Formula & Symmetry & Functional & Result \\
\hline
RbYPuCl6 & P-31c & r2SCAN+rVV10 & in-plane electron effective mass m*ab 6.6 mₑ; electron effective mass along the c axis 23 mₑ \\
CrInTl2Cl6 & R-3 & r2SCAN+U+rVV10 & in-plane electron effective mass m*ab 2.0 mₑ; electron effective mass along the c axis 23 mₑ \\
BiSr2KF8 & I4/mmm & r²SCAN & in-plane electron effective mass m*ab 1.6 mₑ; electron effective mass along the c axis 9.2 mₑ \\
TmO2H2Br & P21/m & r2SCAN+rVV10 & conduction-band effective mass at 7° from [101] 0.78 mₑ; me* along b 0.97 mₑ; conduction-band effective mass at 14° from [10−1] 2.4 mₑ \\
PtAgAsS2 & Cmc21 & r²SCAN & electron effective mass along the c axis 0.27 mₑ; electron effective mass along the a axis 0.32 mₑ; me* along b 0.47 mₑ \\
SnNpK2S4 & P2/m & r2SCAN+rVV10 & me* along b 3.0 mₑ; electron effective mass along the a axis 13 mₑ \\
Ba4GeBr4 & C2/m & r2SCAN+rVV10 & me* along b 0.38 mₑ; conduction-band effective mass at 6° from [10−1] 0.55 mₑ; conduction-band effective mass at 28° from [101] 1.1 mₑ \\
Np2NaF7 & C2/m & r²SCAN & me* along b 6.3 mₑ; electron effective mass along the a axis 31 mₑ \\